Simulation summary

At the DFT-r2SCAN level, NiPt2Ge(010) surface in Fmmm (top layer a half-occupied layer of Pt, then Ni) shows a surface relaxation Δz of the outer Pt atoms (relative to the slab center, outward positive) of -0.31 angstrom. According to DFT-r2SCAN, CrY4OS6(110) surface in Pmn2_1 (top layer a half-occupied layer of Cr, then 2 S) has a surface relaxation Δz of the outer Cr atoms (relative to the slab center, outward positive) of -0.09 angstrom. According to DFT-r2SCAN, monoclinic Bi2Te4O11(011) surface (top layer O, then BiTeO, O and TeO) has a surface relaxation Δz of the outer O atoms (relative to the slab center, outward positive) of -0.42 angstrom. At the DFT-r2SCAN level, In4Ba(112) surface in I4/mmm (top layer In, then BaIn2) shows a surface relaxation Δz of the outer In atoms (relative to the slab center, outward positive) of -0.20 angstrom. According to r²SCAN+rVV10, C12H10Cl3N2Sb(1-10) surface in P-1 (top layer H, then Cl) has a surface relaxation Δz of the outer H atoms (relative to the slab center, outward positive) of 0.21 angstrom. At the DFT-r2SCAN level, Al7S10(10-10) surface in R32 (top layer S (out of Al3S), then a half-occupied layer of S, Al (out of AlS), AlS2, S, S (out of AlS), a half-occupied layer of S, 3 Al (out of Al3S) and S) shows a surface relaxation Δz of the outer S atoms (relative to the slab center, outward positive) of 0.12 angstrom. According to DFT-r2SCAN, K2Cs(0001) surface in P6_3/mmc (top layer a half-occupied layer of K, then Cs) has a surface relaxation Δz of the outer K atoms (relative to the slab center, outward positive) of -0.14 angstrom. At the DFT-r2SCAN level, the (110) surface of SrTiO3 in P4mm (ending in half a plane of O over SrTiO) shows a surface relaxation Δz of the outer O atoms (relative to the slab center, outward positive) of -0.34 angstrom.